Compound  Symmetry  System  Method  Remark  Result
zinc blende AlAs  F-43m  As-site C next to an As-site vacancy, energetically preferred configuration in each charge state  r²SCAN  the pair may not be bound; not checked against measurements  lowest eigenvalue of the elastic dipole tensor in charge state -2, with the Fermi level at the VBM (positive for lattice expansion) -28.6 eV; middle of the three eigenvalues of the elastic dipole P, charge state q = -2, Fermi level pinned at the VBM, P > 0 for expansion -27.1 eV; P1 in the -2 charge state for EF = Ev (elastic dipole principal values ordered P1 ≥ P2 ≥ P3, positive for dilatation of the crystal) -13.6 eV
4H-SiC  P63mc  B on C's site next to P on C's site, in its lowest form at each charge  DD-r2SCAN  not checked against measurements  lowest principal elastic dipole moment at charge 0 (positive sign: defect expands the lattice) 23.6 eV; second-largest principal component of the elastic dipole tensor for charge state 0 (positive if the defect expands the lattice) 24.9 eV; largest principal value of the elastic dipole tensor in charge state 0 (positive for lattice expansion) 25.1 eV
monoclinic HfO2  P21/c  F on O's site next to N on O's site, in its lowest form at each charge  r²SCAN  the pair may not be bound; the supercell may bias an open shell's anisotropy; not checked against measurements  lowest eigenvalue of the elastic dipole tensor in charge state +3, with the Fermi level at the VBM (positive for lattice expansion) -1.9 eV; middle of the three eigenvalues of the elastic dipole P, charge state q = +3, Fermi level pinned at the VBM, P > 0 for expansion 9.6 eV; P1 in the +3 charge state for EF = Ev (elastic dipole principal values ordered P1 ≥ P2 ≥ P3, positive for dilatation of the crystal) 12.3 eV
monoclinic ZrO2  P21/c  Zr-site Mg, energetically preferred configuration in each charge state  r²SCAN  not checked against measurements  lowest principal elastic dipole moment at charge 0 (positive sign: defect expands the lattice) -6.2 eV; second-largest principal component of the elastic dipole tensor for charge state 0 (positive if the defect expands the lattice) -0.8 eV; largest principal value of the elastic dipole tensor in charge state 0 (positive for lattice expansion) 5.2 eV